Simulation summary

Within RPBE//rev-vdW-DF2, the reaction Mo(acac)* → Mo* + acac* on Mo(110) (acac: acetylacetonate) (remark: the barrier may be far too high, as the path may not begin at the reactant's lowest pose) is found to have an ETS − EIS, with the adsorbed reactant as initial state of 0.73 eV.
the reaction SiH3Cl* → SiH2Cl* + H* on Si/Ti-terminated C54-TiSi2(131) (axes a < b < c) was studied in RPBE//rev-vdW-DF2 (remark: it probably has a faster way to split), where its ETS − EIS, with the adsorbed reactant as initial state equals 0.01 eV and its transition-state energy referenced to the vapour-phase reactant equals -0.69 eV.
the surface reaction AlH2(hfac)(ads) → AlH2(ads) + hfac(ads) on Rh(111) (hfac: hexafluoroacetylacetonate) was studied in optB88-vdW//rev-vdW-DF2 (remark: the same calculation in rev-vdW-DF2 missed its lab check; only an estimate, as no saddle converged), where its ETS − EIS, with the adsorbed reactant as initial state equals 1.04 eV and its transition-state energy referenced to the vapour-phase reactant equals -1.95 eV.
N atom transfer from adsorbed CH2N to the Si-terminated NiSi2(111) surface, leaving CH2* was studied in r2SCAN+rVV10//rev-vdW-DF2 (remark: the same calculation in rev-vdW-DF2 missed its lab check), where its ETS − EIS, with the adsorbed reactant as initial state equals 1.78 eV.
Within optB88-vdW//rev-vdW-DF2, Ir–ligand bond breaking in Ir(CH3NC(CH3)NCH2)(CO)2* to produce Ir(CO)2* + CH3NC(CH3)NCH2* on the Al/Ir-terminated IrAl(110) slab (remark: the same calculation in rev-vdW-DF2 missed its lab check) is found to have an ETS − EIS, with the adsorbed reactant as initial state of 0.45 eV.
the dissociation step *CCHCCHCHCC → *CHCCHCHCC + *C on the (10-11) facet of Ru was studied in r2SCAN+rVV10//rev-vdW-DF2 (remark: the same calculation in rev-vdW-DF2 missed its lab check), where its ETS − EIS, with the adsorbed reactant as initial state equals 0.95 eV.
the reaction Co(iPr-dad)2* → Co(iPr-dad)* + iPr-dad* on Si-terminated CoSi2(111) precovered with 4.0 I per nm² (1.49 nm² cell, iPr-dad: 1,4-diisopropyl-1,4-diazabutadiene) was studied in RPBE//rev-vdW-DF2 (remark: the path may rise further; only an estimate, as no saddle converged; the reactant is unbound in this method, so this means little), where its ETS − EIS, with the adsorbed reactant as initial state equals 2.67 eV.
the reaction CH2NH2* → CHNH2* + H* on Si-terminated PtSi(011) (axes b < a < c) was studied in optB88-vdW//rev-vdW-DF2 (remark: the same calculation in rev-vdW-DF2 missed its lab check), where its ETS − EIS, with the adsorbed reactant as initial state equals 1.10 eV.
Within RPBE//rev-vdW-DF2, the elementary step *SiHF2 → *SiHF + *F on tetragonal-phase MoSi2(110) with mixed Mo/Si termination is found to have an ETS − EIS, with the adsorbed reactant as initial state of 0.68 eV.
the reaction CH3O* → CH3* + O* on Mo/N-terminated β-Mo2N(001) was studied in rev-vdW-DF2 (remark: this method missed its lab check), where its ETS − EIS, with the adsorbed reactant as initial state equals 1.31 eV.
Ta(CH3CH(CH2)CH3)Cl4* → TaCl4* + CH3CH(CH2)CH3* on the Al-terminated Al3Ta(110) surface was studied in optB88-vdW//rev-vdW-DF2 (remark: the same calculation in rev-vdW-DF2 missed its lab check), where its ETS − EIS, with the adsorbed reactant as initial state equals 0.46 eV.
the reaction Al(C2H5)(acac)* → Al(acac)* + C2H5* on Al-terminated θ-CuAl2(001) (acac: acetylacetonate) was studied in r2SCAN+rVV10//rev-vdW-DF2 (remark: the same calculation in rev-vdW-DF2 missed its lab check), where its ETS − EIS, with the adsorbed reactant as initial state equals 1.32 eV.